IrO4W (Cmmm); GGA-PBEsol; formation energy -1.45 eV per atom